Sc2SbTe (R-3m), (11-20) surface, 6.2 Å slab by HSE06 hybrid DFT (remark: doubtful: it includes the strain energy of another functional's geometry) => surface energy σ 0.93 J m-2
TaNb2O6 (P42/mnm), (001) surface, 4.4 Å film by PET-OMat-S (machine-learned potential) => surface energy σ 1.34 J m-2
AgMnO4 (P21/c), (010) surface, 12.5 Å slab by HSE06 hybrid DFT => surface energy σ 0.13 J m-2
Ca2Ag (I4/mcm), (100) surface, 14.8 Å slab by HSE06 hybrid DFT (remark: doubtful: it includes the strain energy of another functional's geometry) => surface energy σ 0.65 J m-2
ScZrS (P4/nmm), (100) surface, 7.2 Å film by MACE-MPA-0 (machine-learned potential) => surface energy σ 1.17 J m-2
BaScAuTe3 (P21/m), (001) surface, 9.6 Å slab by mBEEF (remark: doubtful: it includes the strain energy of another functional's geometry) => surface energy σ 0.21 J m-2
WCoPt2 (I4/mmm), (100) surface, 5.7 Å slab by DFT (PBEsol) => surface energy σ 3.00 J m-2
NaCdAs (Pnma), (001) surface, 4.0 Å slab by DFT (PBEsol) => surface energy σ 0.46 J m-2
RbAg2Cl3 (Immm), (100) surface, 8.5 Å slab by MACE-MPA-0+D3(BJ) (machine-learned potential) => surface energy σ 0.37 J m-2
Nb (P63/mmc), (10-10) surface, 9.4 Å slab by EAM (force field) => surface energy σ 1.61 J m-2; vs observed: Nb (Im-3m): mean surface energy 2.1 J/m² (high temperature, near melting point)
Hg3ZnSe4 (I-42m), (100) surface, 15.0 Å slab by GAM (remark: doubtful: it includes the strain energy of another functional's geometry) => surface energy σ 0.35 J m-2
HfGeTe (P4/nmm), (100) surface, 9.6 Å slab by rev-vdW-DF2 (remark: doubtful: it includes the strain energy of another functional's geometry) => surface energy σ 1.33 J m-2
Ti2W3 (R-3m), (0001) surface, 9.1 Å film by r2SCAN meta-GGA => surface energy σ 2.80 J m-2
Co3Ga2Al (P4/mmm), (110) surface, 8.0 Å film by DFT (PBEsol) => surface energy σ 1.96 J m-2
RhPtNi2 (I-4m2), (100) surface, 7.3 Å slab by DFT (PBEsol) => surface energy σ 2.52 J m-2
La6CN2 (P-1), (100) surface, 10.7 Å slab by r2SCAN meta-GGA (remark: doubtful: it includes the strain energy of another functional's geometry) => surface energy σ 0.76 J m-2